At the DFT-HSE06 level, interstitial ruthenium (Ruᵢ) in rocksalt lead(II) selenide shows a nearest-neighbour Ru–Se distance, charge state +3 of 2.49 Å, a nearest-neighbour Ru–Se distance, charge state +2 of 2.52 Å, a nearest-neighbour Ru–Se distance, charge state +1 of 2.57 Å and a nearest-neighbour Ru–Se distance, charge state 0 of 2.46 Å.